According to MS2, Heusler VFe2Ga has a formation energy from the elements of -0.4 eV/atom.